Simulation summary

| formula | case | functional | remark | result |
|---|---|---|---|---|
| the fcc Cu(111) / 7 atomic planes of N-terminated rock-salt TiN(111) / hcp Ru(0001) junction | listed from the bottom up, matched at 13:9:12 surface cells, strained by up to 2.5%, each crystal's close-packed rows turned from the last one's by 14° then 30° | RPBE | the same calculation in r2SCAN missed its lab check; an idealized interface | work of adhesion of the interface between the lower Cu and the TiN layer 0.96 J m-2; work of adhesion between the TiN and the upper Ru 1.91 J m-2 |
| coincidence interface of tetragonal MoSi2(110) with Ta-terminated WC-type TaN(0001) | near-coincidence 4:9 cell, rotated through 0.1°, TaN layer under 2.8% and 2.5% in-plane strain | RPBE | the same calculation in r2SCAN missed its lab check; an idealized interface | interfacial adhesion energy 4.01 J m-2 |
| hcp Ru(0001) / 4 atomic planes of fcc Rh(111) / hcp Ru(0001) junction | listed bottom to top, strain ≤ 0.4%, close-packed rows parallel | RPBE | the same calculation in r2SCAN missed its lab check; an idealized interface | thermodynamic work of adhesion, Rh/upper Ru interface 4.24 J m-2 |
| the fcc Ir(111) / 7 atomic planes of hcp Ti(0001) / fcc Ir(111) junction | listed from the bottom up, matched at 16:13:16 surface cells, strained by up to 1.8%, each crystal's close-packed rows turned from the last one's by 14° then 14°, the two leads twinned | r²SCAN | this method missed its lab check; an idealized interface | thermodynamic work of adhesion, Ti/upper Ir interface 5.65 J m-2 |
| the Al-terminated θ-CuAl2(110) / 4 atomic planes of bcc Ta(110) / Al-terminated θ-CuAl2(110) junction | listed from the bottom up, matched at 4:10:4 surface cells, strained by up to 1.8%, each crystal's close-packed rows turned from the last one's by 3° then 3° | r²SCAN | this method missed its lab check; an idealized interface; a layer is distorted or partly rebuilt; a lower structure may exist | W$_{adh}$ between Ta and the upper CuAl$_2$ slab 3.22 J m-2 |
| bcc Mo(110) / 3 atomic planes of Ta-terminated rock-salt TaN(111) / bcc W(110) junction | layers named in order from the bottom, domain matching 6:5:6 in surface cells, strain within 1.1%, close-packed rows offset in azimuth by 19° then 19° relative to the preceding layer | RPBE | the same calculation in r2SCAN missed its lab check; an idealized interface | work of adhesion of the interface between the lower Mo and the TaN layer 4.53 J m-2; work of adhesion between the TaN and the upper W 4.84 J m-2 |
| CsCl-type NiAl(110) / Si-terminated fluorite NiSi2(111) junction | listed bottom to top, common cell with 12:11 surface unit cells, peak strain 1.8%, successive crystals' close-packed directions rotated 6° | r²SCAN | this method missed its lab check; an idealized interface | work of adhesion between NiAl (bottom) and NiSi$_2$ (top) 2.05 J m-2 |
| Ru(0001)/TiN(111)/Ru(0001) junction with an 15-atomic-plane, N-terminated rock-salt TiN spacer between hcp Ru electrodes | layers named in order from the bottom, domain matching 9:7:9 in surface cells, strain within 1.6%, close-packed rows offset in azimuth by 19° then 19° relative to the preceding layer | RPBE | the same calculation in r2SCAN missed its lab check; an idealized interface | work of adhesion between the TiN and the upper Ru 1.83 J m-2 |
| bcc Mo(110) / δ-Ni2Si(010) junction | listed bottom to top, common cell with 9:2 surface unit cells, peak strain 2.4%, successive crystals' close-packed directions rotated 6° | GGA-PBEsol | the same calculation in r2SCAN missed its lab check; an idealized interface | work of adhesion between the lower Mo and the upper Ni$_2$Si 4.36 J m-2 |
| the fcc Ir(111) / one sheet of 2H-MoS2 / fcc Ir(111) junction | listed from the bottom up, matched at 4:3:4 surface cells, strained by up to 0.7%, each crystal's close-packed rows turned from the last one's by 30° then 30°, the two leads aligned, taking the sheet's zigzag rows | vdW-DF-cx | the same calculation in r2SCAN missed its lab check; an idealized interface | work of adhesion (between the 2H-MoS2 and the upper Ir) 1.53 J/m² |
| the hcp Ru(0001) / 7 atomic planes of Ta-terminated rock-salt TaN(111) / hcp Ru(0001) junction | listed from the bottom up, matched at 4:3:4 surface cells, strained by up to 0.3%, each crystal's close-packed rows turned from the last one's by 30° then 30° | GGA-PBEsol | the same calculation in r2SCAN missed its lab check; an idealized interface | work of adhesion between the TaN and the upper Ru 6.07 J m-2 |
| bcc Mo(110) / Zr-terminated CuAl2-type Zr2Si(110) junction | ordered bottom → top, 10:3 lateral supercell, strained ≤1.5%, close-packed directions in parallel | r²SCAN | this method missed its lab check; an idealized interface | work of adhesion between the lower Mo and the upper Zr$_2$Si 4.12 J m-2 |
| fcc Ir(111) / one sheet of h-BN / fcc Ir(111) junction | listed from the bottom up, matched at 13:16:13 surface cells, strained by up to 1.2%, each crystal's close-packed rows turned from the last one's by 14° then 14°, the two leads twinned, taking the sheet's zigzag rows | r2SCAN+rVV10 | the same calculation in r2SCAN missed its lab check; an idealized interface | work of adhesion (between the h-BN and the upper Ir) 0.63 J/m² |
| interface joining the (111) face of fcc gold to the (0001) face of hcp ruthenium | listed bottom to top, common cell with 13:16 surface unit cells, peak strain 1.4%, successive crystals' close-packed directions rotated 14° | GGA-PBEsol | the same calculation in r2SCAN missed its lab check; an idealized interface | Au/Ru work of adhesion, Au lower and Ru upper 2.96 J m-2 |
| fcc rhodium (111) junction with a 4-atomic-plane rock-salt TiN(001) liner | written from the bottom layer up, lattice-matched with 16:11:16 surface cells, strains up to 1.6%, close-packed rows misoriented by 4° at the lower interface and 4° at the upper, upper lead a twin of the lower | RPBE | the same calculation in r2SCAN missed its lab check; an idealized interface | work of adhesion between the TiN and the upper Rh 1.40 J m-2 |
| Ti(hcp)/W(bcc) interface in the (0001)/(110) orientation | ordered bottom → top, 14:15 lateral supercell, strained ≤1%, close-packed directions in parallel | RPBE | the same calculation in r2SCAN missed its lab check; an idealized interface | Ti/W work of adhesion, Ti lower and W upper 4.63 J m-2 |
| bcc W(110) / FeB-type TiSi(010) junction | listed bottom to top, common cell with 9:2 surface unit cells, peak strain 2.5%, successive crystals' close-packed directions rotated 4° | r²SCAN | this method missed its lab check; an idealized interface; it has moments that may be an artifact | work of adhesion between the lower W and the upper TiSi 4.07 J m-2 |
| bcc Mo(001) / Si-terminated C11b MoSi2(001) junction | listed bottom to top, strain ≤ 0.8%, close-packed rows parallel | r²SCAN | this method missed its lab check; an idealized interface; it has moments that may be an artifact | work of adhesion between the lower Mo and the upper MoSi$_2$ 5.33 J m-2 |
| fcc iridium (111) junction with a 4-atomic-plane rock-salt HfN(001) liner | written from the bottom layer up, lattice-matched with 5:3:5 surface cells, strains up to 2.7%, close-packed rows misoriented by 14° at the lower interface and 14° at the upper, upper lead in the same crystal orientation as the lower | RPBE | the same calculation in r2SCAN missed its lab check; an idealized interface | work of adhesion between the HfN and the upper Ir 2.70 J m-2 |
| Cu(111) under a methylated silica monolayer that faces it with 4 Si–H groups per Si8O12 cell | low-k insulator, modelled | r²SCAN | not checked against measurements; an idealized interface | interfacial adhesion energy 0.071 J m-2 |
| the W2N (fcc metal with ordered N in half of its octahedral holes)(001) / fcc Rh(111) junction | listed from the bottom up, matched at 5:15 surface cells, strained by up to 1.5%, each crystal's close-packed rows turned from the last one's by 4° | GGA-PBEsol | the same calculation in r2SCAN missed its lab check; an idealized interface | Rh-on-W$_2$N work of adhesion 4.29 J m-2 |
| the fcc Al(111) / L12 Al3Sc(111) junction | listed from the bottom up, matched at 4:1 surface cells, strained by up to 1.2%, close-packed rows parallel | GGA-PBEsol | the same calculation in r2SCAN missed its lab check; an idealized interface | work of adhesion between the lower Al and the upper Al$_3$Sc 2.18 J m-2 |
| D023 Al3Zr(114) / 7 atomic planes of Ta-terminated rock-salt TaN(111) / D023 Al3Zr(114) junction | written from the bottom layer up, lattice-matched with 1:7:1 surface cells, strains up to 3.5%, close-packed rows misoriented by 26° at the lower interface and 26° at the upper, upper lead in the same crystal orientation as the lower | GGA-PBEsol | the same calculation in r2SCAN missed its lab check; an idealized interface | adhesion work between TaN and the top Al$_3$Zr 3.90 J m-2 |
| fcc Ir(111) / 4 atomic planes of Mo2N (fcc metal with ordered N in half of its octahedral holes)(001) / fcc Ir(111) junction | written from the bottom layer up, lattice-matched with 17:6:17 surface cells, strains up to 2.1%, close-packed rows misoriented by 4° at the lower interface and 4° at the upper, upper lead in the same crystal orientation as the lower | r²SCAN | this method missed its lab check; an idealized interface; a layer is distorted or partly rebuilt; a lower structure may exist | work of adhesion between the Mo$_2$N and the upper Ir 4.13 J m-2 |
| MnP-type NiSi(010) / one sheet of h-BN / MnP-type NiSi(010) junction | listed from the bottom up, matched at 3:16:3 surface cells, strained by up to 2%, each crystal's close-packed rows turned from the last one's by 10° then 10°, taking the sheet's zigzag rows | rev-vdW-DF2 | the same calculation in r2SCAN missed its lab check; an idealized interface; a layer is distorted or partly rebuilt; a lower structure may exist | work of adhesion (between the h-BN and the upper NiSi) 0.40 J/m² |
| MnP-type NiSi(010) / 7 atomic planes of N-terminated rock-salt TiN(111) / bcc Mo(110) junction | stacking listed from the bottom, 5:19:20 coincidence supercell, up to 3% strain, close-packed rows aligned | r²SCAN | this method missed its lab check; an idealized interface; a lower structure may exist | work of adhesion (between the lower NiSi and the TiN) 2.55 J/m²; work of adhesion between the TiN and the upper Mo 4.80 J m-2 |
| bcc W(110) / 1 atomic plane of rock-salt TiN(001) / bcc W(110) junction | layers named in order from the bottom, domain matching 15:12:15 in surface cells, strain within 2.2%, close-packed rows offset in azimuth by 8° then 8° relative to the preceding layer | RPBE | the same calculation in r2SCAN missed its lab check; an idealized interface; a layer is distorted or partly rebuilt; a lower structure may exist | work of adhesion between the TiN and the upper W 3.51 J m-2 |
| coincidence interface of B20 CoSi(001) with TiN(001) | near-coincidence 4:9 cell, rotated through 0°, TiN layer under -2.4% and -2.4% in-plane strain | GGA-PBEsol | the same calculation in r2SCAN missed its lab check; an idealized interface; the interface was relaxed in a higher electronic state; its electronic or magnetic state is unsure | interfacial adhesion energy 1.35 J m-2 |
| Ir(111)/RuAl(110) interface (fcc/CsCl structure) | ordered bottom → top, 15:8 lateral supercell, strained ≤1.7%, close-packed directions in parallel | RPBE | the same calculation in r2SCAN missed its lab check; an idealized interface | work of adhesion between the lower Ir and the upper RuAl 3.98 J m-2 |
| the CsCl-type RhAl(110) / CsCl-type IrAl(110) junction | listed from the bottom up, strained by up to 0.3%, close-packed rows parallel | RPBE | the same calculation in r2SCAN missed its lab check; an idealized interface | work of adhesion between RhAl (bottom) and IrAl (top) 3.39 J m-2 |
| hcp Ru(0001) – CrB-type ZrAl(001) heterointerface | listed bottom to top, common cell with 8:3 surface unit cells, peak strain 2.8%, successive crystals' close-packed directions rotated 9° | GGA-PBEsol | the same calculation in r2SCAN missed its lab check; an idealized interface | work of adhesion between the lower Ru and the upper ZrAl 4.52 J m-2 |
| the N-terminated rock-salt TaN(111) / L12 Al3Sc(111) junction | listed from the bottom up, matched at 13:4 surface cells, strained by up to 1.6%, each crystal's close-packed rows turned from the last one's by 14° | r²SCAN | this method missed its lab check; an idealized interface; a lower structure may exist | work of adhesion between TaN (bottom) and Al$_3$Sc (top) 1.70 J m-2 |